formula  space group  case  functional  result
2H delafossite YCuO2  -  -4.5% biaxial strain in the (0001) plane, other dimensions held  PET-OMat-S (machine-learned potential)  energy relative to the unstrained structure 53.09 meV per atom; mean biaxial stress (tension positive) -13.26 GPa
Ni3InSn3  Cm, No. 8  -  DFT (r2SCAN)  calculated energy band gap 0.00 eV